Calculated properties

Compound & Space group & Theory & Result \\
\hline
tetragonal ZrCuSiAs & P4/nmm & DFT-r2SCAN & r2SCAN resistivity of a square wire of width 8 nm at 300 K 47.6 μΩ-cm \\
LaB6 & Pm-3m & DFT-r2SCAN & r2SCAN resistivity of a square wire of width 8 nm at 300 K 29.8 μΩ-cm \\
rhombohedral Li$_{2}$Al$_{5}$H & R$\bar{3}$m & DFT-r2SCAN & r2SCAN resistivity of a square wire of width 8 nm at 300 K 12.7 μΩ-cm \\
cubic ScRuTe & F$\bar{4}$3m & DFT-r2SCAN & r2SCAN resistivity of a square wire of width 8 nm at 300 K 55.8 μΩ-cm \\
YPdPt2 & P4/mmm & DFT-r2SCAN & r2SCAN resistivity of a square wire of width 8 nm at 300 K 22.4 μΩ-cm \\
tetragonal YPaPt$_{4}$ & I4mm & DFT-r2SCAN & r2SCAN resistivity of a square wire of width 8 nm at 300 K 20.0 μΩ-cm \\
ScZrP2 & R-3m & DFT-r2SCAN & r2SCAN resistivity of a square wire of width 8 nm at 300 K 36.0 μΩ-cm \\
Th2Au & I4/mcm & DFT-r2SCAN & r2SCAN resistivity of a square wire of width 8 nm at 300 K 60.8 μΩ-cm \\
KBaAu4 & P6/mmm & DFT-r2SCAN & r2SCAN resistivity of a square wire of width 8 nm at 300 K 31.8 μΩ-cm \\
trigonal YAl$_{2}$Si$_{2}$ & P$\bar{3}$m1 & DFT-r2SCAN & r2SCAN resistivity of a square wire of width 8 nm at 300 K 20.3 μΩ-cm \\
tetragonal LiPd$_{4}$InSi & P4/mmm & DFT-r2SCAN & r2SCAN resistivity of a square wire of width 8 nm at 300 K 16.7 μΩ-cm \\
tetragonal TiCuAl$_{2}$ & P4/mmm & DFT-r2SCAN & r2SCAN resistivity of a square wire of width 8 nm at 300 K 16.9 μΩ-cm; charge-carrier thermal conductivity κ$_{e}$ (300 K) 67 W/(m K) \\
tetragonal CaNi$_{2}$SiP & I4mm & DFT-r2SCAN & r2SCAN resistivity of a square wire of width 8 nm at 300 K 28.8 μΩ-cm \\
hexagonal BaCd$_{5}$ & P6/mmm & DFT-r2SCAN & r2SCAN resistivity of a square wire of width 8 nm at 300 K 28.7 μΩ-cm \\
hexagonal CaZn$_{5}$ & P6/mmm & DFT-r2SCAN & r2SCAN resistivity of a square wire of width 8 nm at 300 K 17.4 μΩ-cm \\
tetragonal Pt$_{3}$In & I4/mmm & DFT-r2SCAN & r2SCAN resistivity of a square wire of width 8 nm at 300 K 22.9 μΩ-cm \\
tetragonal PdCu$_{3}$Be$_{2}$ & P4/mmm & DFT-r2SCAN & r2SCAN resistivity of a square wire of width 8 nm at 300 K 15.4 μΩ-cm \\
ThTiGe3 & P63/mmc & DFT-r2SCAN & r2SCAN resistivity of a square wire of width 8 nm at 300 K 48.7 μΩ-cm \\
tetragonal SrMg$_{2}$Zn$_{2}$ & I4/mmm & DFT-r2SCAN & r2SCAN resistivity of a square wire of width 8 nm at 300 K 18.9 μΩ-cm \\
tetragonal ThRhPd$_{2}$ & P4/mmm & DFT-r2SCAN & r2SCAN resistivity of a square wire of width 8 nm at 300 K 17.3 μΩ-cm \\
ScPtCd & I4mm & DFT-r2SCAN & r2SCAN resistivity of a square wire of width 8 nm at 300 K 36.5 μΩ-cm \\
orthorhombic LaCu$_{3}$Ga$_{2}$ & Cmmm & DFT-r2SCAN & r2SCAN resistivity of a square wire of width 8 nm at 300 K 21.6 μΩ-cm \\
NaMg2Pd2Pt & P4/mmm & DFT-r2SCAN & r2SCAN resistivity of a square wire of width 8 nm at 300 K 16.2 μΩ-cm \\
trigonal NiRu$_{2}$Be$_{2}$Ge & P$\bar{3}$m1 & DFT-r2SCAN & r2SCAN resistivity of a square wire of width 8 nm at 300 K 19.3 μΩ-cm \\